At the r2SCAN on r2SCAN+rVV10 geometries level, Co substituting for Zn at the 180° domain wall on (21-30) in wurtzite ZnO (IDB* with kinks 2.5 u.c. apart, migration step = shift of the existing kinks, q = 0, A_wall = 89 Å² per defect) (remark: not checked against measurements) shows an easier-direction activation barrier for a domain-wall step across the defect of 0.539 eV, an activation energy for the domain wall to step through the defect (harder direction) of 0.540 eV, an overall barrier to wall passage through the defect, lower-barrier direction of 0.539 eV, an overall energy barrier for the domain wall to pass the defect, harder direction of 0.543 eV and an energy barrier for moving the defect-free domain wall over the same wall area of 0.486 eV.
According to r2SCAN+rVV10, W-for-Hf substitution at the (010)-plane 180° ferroelectric domain wall in o-phase (Pca2_1) HfO2 (opposite tetragonal-mode signs in the two domains, no polar-layer offset (locally Pbca), q = +2, defect at nonpolar parent coordinates (0, 0, 0), 106 Å² of DW per defect, DW motion with O crossing the cation plane) (remark: not checked against measurements; uncorrected for its images' field, which can attract the wall) has an easier-direction activation barrier for a domain-wall step across the defect of 1.578 eV, an activation energy for the domain wall to step through the defect (harder direction) of 1.593 eV, an overall barrier to wall passage through the defect, lower-barrier direction of 1.788 eV and an overall energy barrier for the domain wall to pass the defect, harder direction of 1.788 eV.
At the r2SCAN+rVV10 level, Mg substituting for Al at the 180° domain wall on (21-30) in wurtzite AlN (IDB* with kinks 2.5 u.c. apart, migration step = shift of the existing kinks, q = -1, A_wall = 123 Å² per defect) (remark: not checked against measurements; uncorrected for its images' field, which can attract the wall) shows an easier-direction activation barrier for a domain-wall step across the defect of 1.215 eV, an activation energy for the domain wall to step through the defect (harder direction) of 1.223 eV, an overall barrier to wall passage through the defect, lower-barrier direction of 1.588 eV and an overall energy barrier for the domain wall to pass the defect, harder direction of 1.623 eV.
According to LDA on r2SCAN+rVV10 geometries, an O-site vacancy at the (010)-plane 180° domain wall in Pca2₁ orthorhombic HfO2 (tetragonal order reversed and polar layers in registry across the DW (local Pbca structure), defect charge +1, site (0.25, 0.75, 0.25) of the nonpolar reference cell, O site coordination 3, 1 defect/53 Å² of DW, DW propagation by O displacement across the cation plane) (remark: not checked against measurements; uncorrected for its images' field, which can attract the wall) has an easier-direction activation barrier for a domain-wall step across the defect of 0.793 eV, an activation energy for the domain wall to step through the defect (harder direction) of 0.881 eV, an overall barrier to wall passage through the defect, lower-barrier direction of 0.967 eV and an overall energy barrier for the domain wall to pass the defect, harder direction of 0.969 eV.
At the r2SCAN on r2SCAN+rVV10 geometries level, Al substituting for Zn at the 180° domain wall on (21-30) in wurtzite ZnO (IDB* with kinks 2.5 u.c. apart, migration step = shift of the existing kinks, q = +1, A_wall = 89 Å² per defect) (remark: not checked against measurements; uncorrected for its images' field, which can attract the wall) shows an easier-direction activation barrier for a domain-wall step across the defect of 0.648 eV, an activation energy for the domain wall to step through the defect (harder direction) of 0.650 eV, an overall barrier to wall passage through the defect, lower-barrier direction of 0.654 eV and an overall energy barrier for the domain wall to pass the defect, harder direction of 0.727 eV.
At the r2SCAN+rVV10 level, the Sc-for-Al and O-for-N co-substitution pair at the (21-30) 180° domain wall of wurtzite-structure AlN (kinked IDB*, kink spacing 2½ cells, migrating by kink motion, charge state +1, defect at fractional coordinates (0.333, 0.667, 0) and (0.333, 0.667, -0.5) of the nonpolar parent cell, one defect per 82 Å² of wall) (remark: not checked against measurements; uncorrected for its images' field, which can attract the wall) shows an easier-direction activation barrier for a domain-wall step across the defect of 0.603 eV, an activation energy for the domain wall to step through the defect (harder direction) of 0.774 eV, an overall barrier to wall passage through the defect, lower-barrier direction of 1.241 eV and an overall energy barrier for the domain wall to pass the defect, harder direction of 1.408 eV.
According to LDA on r2SCAN+rVV10 geometries, Sm-for-Hf substitution at the (010)-plane 180° ferroelectric domain wall in o-phase (Pca2_1) Hf0.5Zr0.5O2 (Pbca-type DW (tetragonal-mode reversal, no polar-layer shift), alternating (001) cation planes, charge state -1, defect site (0, 0, 0) of the nonpolar parent, 53 Å² of DW per defect, DW migration with O crossing the cation plane) (remark: not checked against measurements; uncorrected for its images' field, which can attract the wall) has an easier-direction activation barrier for a domain-wall step across the defect of 0.773 eV, an activation energy for the domain wall to step through the defect (harder direction) of 0.840 eV, an overall barrier to wall passage through the defect, lower-barrier direction of 0.855 eV and an overall energy barrier for the domain wall to pass the defect, harder direction of 0.905 eV.
According to HSE06 on r2SCAN+rVV10 geometries, Y substituting for Al at the 180° domain wall on (21-30) in wurtzite AlN (IDB* with kinks 2.5 u.c. apart, migration step = shift of the existing kinks, q = 0, A_wall = 82 Å² per defect) (remark: not checked against measurements) has an easier-direction activation barrier for a domain-wall step across the defect of 0.791 eV, an activation energy for the domain wall to step through the defect (harder direction) of 0.823 eV, an overall barrier to wall passage through the defect, lower-barrier direction of 1.167 eV, an overall energy barrier for the domain wall to pass the defect, harder direction of 1.191 eV and an energy barrier for moving the defect-free domain wall over the same wall area of 1.011 eV.
According to r2SCAN on r2SCAN+rVV10 geometries, substitutional Zr on the Hf site at the 90° head-to-tail (011) domain wall of orthorhombic Pca2_1 HfO2 (b↔c twin (a,c,b), q = 0, defect at (0, 0, 0) of nonpolar parent cell, DW area 74 Å²/defect, O stays in its cation tetrahedron on DW motion) (remark: not checked against measurements) has an easier-direction activation barrier for a domain-wall step across the defect of 0.055 eV, an activation energy for the domain wall to step through the defect (harder direction) of 0.071 eV, an overall barrier to wall passage through the defect, lower-barrier direction of 0.073 eV, an overall energy barrier for the domain wall to pass the defect, harder direction of 0.073 eV and an energy barrier for moving the defect-free domain wall over the same wall area of 0.064 eV.
At the HSE06 on r2SCAN+rVV10 geometries level, Li substituting for Al at the 180° domain wall on (10-10) in wurtzite AlN (IDB* (zigzag) domain wall, total defect charge q = -2, one per 93 Å² of wall area, no bowing or kinks during wall motion) (remark: not checked against measurements; the path didn't fully converge; uncorrected for its images' field, which can attract the wall) shows an easier-direction activation barrier for a domain-wall step across the defect of 2.322 eV, an activation energy for the domain wall to step through the defect (harder direction) of 2.779 eV, an overall barrier to wall passage through the defect, lower-barrier direction of 3.353 eV and an overall energy barrier for the domain wall to pass the defect, harder direction of 3.416 eV.
At the HSE06 on r2SCAN+rVV10 geometries level, Ta in place of Hf paired with N in place of O at the 180° domain wall on (010) in polar orthorhombic (Pca21) HfO2 (tetragonal mode preserved across the wall, polar layers in registry, charge state 0, defect pair at (0, 0, 0) and (0.25, -0.25, 0.25) in the nonpolar parent cell, 3-fold coordinated O site, one pair per 53 Å² of wall, wall motion with O remaining inside its cation tetrahedron) (remark: not checked against measurements) shows an easier-direction activation barrier for a domain-wall step across the defect of 0.070 eV, an activation energy for the domain wall to step through the defect (harder direction) of 0.249 eV, an overall barrier to wall passage through the defect, lower-barrier direction of 0.360 eV, an overall energy barrier for the domain wall to pass the defect, harder direction of 0.852 eV and an energy barrier for moving the defect-free domain wall over the same wall area of 0.254 eV.
At the r2SCAN+rVV10 level, Lu substituting for Al at the 180° domain wall on (10-10) in wurtzite AlN (IDB* (zigzag) domain wall, total defect charge q = 0, one per 93 Å² of wall area, no bowing or kinks during wall motion) (remark: not checked against measurements) shows an easier-direction activation barrier for a domain-wall step across the defect of 3.210 eV, an activation energy for the domain wall to step through the defect (harder direction) of 3.313 eV, an overall barrier to wall passage through the defect, lower-barrier direction of 3.286 eV, an overall energy barrier for the domain wall to pass the defect, harder direction of 3.313 eV and an energy barrier for moving the defect-free domain wall over the same wall area of 3.109 eV.
According to PBEsol on r2SCAN+rVV10 geometries, La in place of Ga at the 180° domain wall on (21-30) in wurtzite GaN (an IDB* with a kink every 2½ cells, whose step moves those kinks, charge 0, one defect per 87 Å² of wall) (remark: not checked against measurements) has an easier-direction activation barrier for a domain-wall step across the defect of 0.770 eV, an activation energy for the domain wall to step through the defect (harder direction) of 0.793 eV, an overall barrier to wall passage through the defect, lower-barrier direction of 1.278 eV, an overall energy barrier for the domain wall to pass the defect, harder direction of 1.388 eV and an energy barrier for moving the defect-free domain wall over the same wall area of 1.095 eV.
According to r2SCAN on r2SCAN+rVV10 geometries, Gd-for-Hf substitution at the (100)-plane 180° ferroelectric domain wall in o-phase (Pca2_1) HfO2 (defect at (0.5, 0, 0.5) of the nonpolar prototype cell, charge state -1, one per 51 Å² of a wall that preserves the tetragonal pattern and polar-layer registry and moves with each O staying in its cation tetrahedron) (remark: not checked against measurements; the fixed cell favours places midway through a step; depends on the cell's width; uncorrected for its images' field, which can attract the wall) has an easier-direction activation barrier for a domain-wall step across the defect of 0.166 eV, an activation energy for the domain wall to step through the defect (harder direction) of 0.169 eV, an overall barrier to wall passage through the defect, lower-barrier direction of 0.377 eV and an overall energy barrier for the domain wall to pass the defect, harder direction of 0.381 eV.
At the HSE06 on r2SCAN+rVV10 geometries level, Al-for-Hf substitution at the (110)-plane 180° ferroelectric domain wall in o-phase (Pca2_1) HfO2 (with the tetragonal pattern reversed and the polar layers in register, charge -1, defect at (0, 0, 0) of the non-polar parent's cell, one defect per 73 Å² of wall, wall moving with oxygen crossing the cation plane) (remark: not checked against measurements; depends on the cell's width; a lower path may be missing; uncorrected for its images' field, which can attract the wall) shows an easier-direction activation barrier for a domain-wall step across the defect of 0.364 eV, an activation energy for the domain wall to step through the defect (harder direction) of 0.548 eV, an overall barrier to wall passage through the defect, lower-barrier direction of 0.526 eV and an overall energy barrier for the domain wall to pass the defect, harder direction of 0.548 eV.
According to r2SCAN on r2SCAN+rVV10 geometries, B substituting for Al at the 180° domain wall on (21-30) in wurtzite AlN (IDB* with kinks 2.5 u.c. apart, migration step = shift of the existing kinks, q = 0, A_wall = 82 Å² per defect) (remark: not checked against measurements) has an easier-direction activation barrier for a domain-wall step across the defect of 0.707 eV, an activation energy for the domain wall to step through the defect (harder direction) of 0.711 eV, an overall barrier to wall passage through the defect, lower-barrier direction of 1.251 eV, an overall energy barrier for the domain wall to pass the defect, harder direction of 1.251 eV and an energy barrier for moving the defect-free domain wall over the same wall area of 1.027 eV.
At the LDA on r2SCAN+rVV10 geometries level, a (21-30) 180° domain wall decorated with an oxygen vacancy in wurtzite ZnO (IDB* with kinks 2.5 u.c. apart, migration step = shift of the existing kinks, q = 0, A_wall = 89 Å² per defect) (remark: not checked against measurements) shows an easier-direction activation barrier for a domain-wall step across the defect of 0.392 eV, an activation energy for the domain wall to step through the defect (harder direction) of 0.393 eV, an overall barrier to wall passage through the defect, lower-barrier direction of 0.633 eV, an overall energy barrier for the domain wall to pass the defect, harder direction of 0.633 eV and an energy barrier for moving the defect-free domain wall over the same wall area of 0.524 eV.
At the LDA on r2SCAN+rVV10 geometries level, Ti in place of Zr at the 180° domain wall on (010) in polar orthorhombic (Pca21) ZrO2 (with the tetragonal pattern kept and the polar layers in register, charge 0, defect at (0, 0, 0) of the non-polar parent's cell, one defect per 54 Å² of wall, wall moving with oxygen staying in its cation tetrahedron) (remark: not checked against measurements) shows an easier-direction activation barrier for a domain-wall step across the defect of 0.092 eV, an activation energy for the domain wall to step through the defect (harder direction) of 0.144 eV, an overall barrier to wall passage through the defect, lower-barrier direction of 0.266 eV, an overall energy barrier for the domain wall to pass the defect, harder direction of 0.267 eV and an energy barrier for moving the defect-free domain wall over the same wall area of 0.174 eV.
According to PBEsol on r2SCAN+rVV10 geometries, a missing O atom at the 180° domain boundary on (100) in tetragonal PbTiO3 (biaxially clamped to SrTiO3 along a and b, defect charge state +2, located at (0.5, 0, 0.5) of the paraelectric parent cell, periodic wall area 65 Å² per defect, wall moved without bending) (remark: not checked against measurements; uncorrected for its images' field, which can attract the wall) has an easier-direction activation barrier for a domain-wall step across the defect of 0.417 eV, an activation energy for the domain wall to step through the defect (harder direction) of 0.417 eV, an overall barrier to wall passage through the defect, lower-barrier direction of 0.539 eV and an overall energy barrier for the domain wall to pass the defect, harder direction of 0.539 eV.
According to PBEsol on r2SCAN+rVV10 geometries, O substituting for N at the 180° domain wall on (10-10) in wurtzite GaN (IDB* (zigzag) domain wall, total defect charge q = +1, one per 99 Å² of wall area, no bowing or kinks during wall motion) (remark: not checked against measurements; the path didn't fully converge; uncorrected for its images' field, which can attract the wall) has an easier-direction activation barrier for a domain-wall step across the defect of 2.992 eV, an activation energy for the domain wall to step through the defect (harder direction) of 3.254 eV, an overall barrier to wall passage through the defect, lower-barrier direction of 3.498 eV and an overall energy barrier for the domain wall to pass the defect, harder direction of 3.507 eV.
At the PBEsol on r2SCAN+rVV10 geometries level, Ge in place of Al at the 180° domain wall on (11-20) in wurtzite AlN (the armchair inversion boundary, charge +1, one defect per 107 Å² of wall, wall moving held flat) (remark: not checked against measurements; uncorrected for its images' field, which can attract the wall) shows an easier-direction activation barrier for a domain-wall step across the defect of 2.079 eV, an activation energy for the domain wall to step through the defect (harder direction) of 2.079 eV, an overall barrier to wall passage through the defect, lower-barrier direction of 2.151 eV and an overall energy barrier for the domain wall to pass the defect, harder direction of 2.152 eV.
At the HSE06 on r2SCAN+rVV10 geometries level, H-for-O substitution at the (010)-plane 180° ferroelectric domain wall in o-phase (Pca2_1) Hf0.5Zr0.5O2 (Pbca-like wall with tetragonal mode reversed and polar layers in registry, layered cation order along c, q = +1, defect at (0.25, 0.75, 0.25) in the nonpolar parent cell, 3-fold coordinated O site, one defect per 53 Å² of wall, wall motion with O passing through the cation plane) (remark: not checked against measurements; uncorrected for its images' field, which can attract the wall) shows an easier-direction activation barrier for a domain-wall step across the defect of 0.816 eV, an activation energy for the domain wall to step through the defect (harder direction) of 0.914 eV, an overall barrier to wall passage through the defect, lower-barrier direction of 0.999 eV and an overall energy barrier for the domain wall to pass the defect, harder direction of 1.001 eV.
At the r2SCAN on r2SCAN+rVV10 geometries level, Mg substituting for Zn at the 180° domain wall on (21-30) in wurtzite ZnO (IDB* with kinks 2.5 u.c. apart, migration step = shift of the existing kinks, q = 0, A_wall = 89 Å² per defect) (remark: not checked against measurements) shows an easier-direction activation barrier for a domain-wall step across the defect of 0.495 eV, an activation energy for the domain wall to step through the defect (harder direction) of 0.496 eV, an overall barrier to wall passage through the defect, lower-barrier direction of 0.504 eV, an overall energy barrier for the domain wall to pass the defect, harder direction of 0.505 eV and an energy barrier for moving the defect-free domain wall over the same wall area of 0.486 eV.
At the r2SCAN+rVV10 level, La substituting for Al at the 180° domain wall on (21-30) in wurtzite AlN (IDB* with kinks 2.5 u.c. apart, migration step = shift of the existing kinks, q = 0, A_wall = 82 Å² per defect) (remark: not checked against measurements) shows an easier-direction activation barrier for a domain-wall step across the defect of 0.724 eV, an activation energy for the domain wall to step through the defect (harder direction) of 0.794 eV, an overall barrier to wall passage through the defect, lower-barrier direction of 1.238 eV, an overall energy barrier for the domain wall to pass the defect, harder direction of 1.276 eV and an energy barrier for moving the defect-free domain wall over the same wall area of 1.025 eV.